Calculated properties

Formula & Symmetry & Case & Theory & Directionally averaged hole effective mass (harmonic mean) [m_0] \\
\hline
Al2PSb & R3m, no. 160 & -1% [0001] uniaxial strain & WC & 0.218 \\